crystal	symmetry	system	theory	remark	result
Ti₃NbRu₄	P4/mmm	-	r2SCAN+rVV10	-	enthalpy of formation -0.70 eV atom⁻¹
LaRhGa₅	P4/mmm	neutral La interstitial, 28-atom supercell	r2SCAN	-	D(E) averaged from about 0.4 eV below to about 0.4 eV above EF 0.405 states/eV per atom
(001) TaV₂N surface	C2/m	d_slab = 5.6 Å	LDA	doubtful: it includes the strain energy of another functional's geometry	surface energy γ 3.91 J m⁻²
LaCr₂Si₂C	P4/mmm	neutral La vacancy, 24-atom supercell	HSE06	-	spin polarisation near the Fermi level 4.85 %; total magnetization of the cell 14.77 μ_B; maximum site-projected spin moment 2.049 μ_B
Sc5CuZn4	P4/mmm	neutral Cu-on-Sc antisite (site 3 of 3), 40-atom cell, from the pure elements	r2SCAN	-	E_form 1.17 eV
(10-10) Nb₂Cu₃Al surface	P6₃/mmc	d_slab = 8.5 Å	PBEsol	-	D(E) averaged from about 0.2 eV below to about 0.2 eV above EF 0.949 states/eV per atom; maximum site-projected spin moment 0.000 μ_B
(10-11) Sr₃Bi₂ surface	R-3c	d_slab = 10.4 Å	SCAN+rVV10	-	electron affinity χ 2.81 eV
Ba₃MnSn₂O₉	P-3m1	Bi substitutional on Sn, site fraction 1/4	r2SCAN	-	total magnetization of the cell 6.96 μ_B; maximum site-projected spin moment 3.120 μ_B
TiNb	I4/mmm	-	HISS	-	calculated electronic band gap 0.00 eV
La₂Cu₃Ge	Fmmm	-	vdW-DF3-opt2	-	D(E) averaged from about 0.4 eV below to about 0.4 eV above EF 0.683 states/eV per atom
Sc₅RuNi₂	I4/mcm	neutral Ni vacancy, relative to the pure elements, supercell of 32 atoms	PBEsol	-	E_form 1.27 eV
TaPd6Cu5	-	(010) film, about 12 Å thick ({110} on the underlying tetragonal axes), with Ni for the outermost Cu	LDA	-	D(E) averaged from about 0.2 eV below to about 0.2 eV above EF 0.773 states/eV per atom; spin polarisation near the Fermi level -29.86 %; maximum site-projected spin moment 0.411 μ_B
Hf₂Ni₃Cu₄	C2/m	Sc substitutional on Hf, site fraction 1/8	r2SCAN+rVV10	-	D(E) averaged from about 0.4 eV below to about 0.4 eV above EF 0.510 states/eV per atom
Ba2AuCuAs2	P-6m2	(11-20) surface, 11.0 Å film	PBEsol	-	electron affinity χ 3.27 eV
SrRh₆Sn₃As	P-6m2	-	HSE06	-	D(E) averaged from about 0.4 eV below to about 0.4 eV above EF 0.332 states/eV per atom
Ga₅Al₃P₆As₂	Cm	C substitutional on P (site 4 of 6), site fraction 1/12	HSE06	doubtful: it includes the strain energy of another functional's geometry	substitution energy E_sub 3.40 eV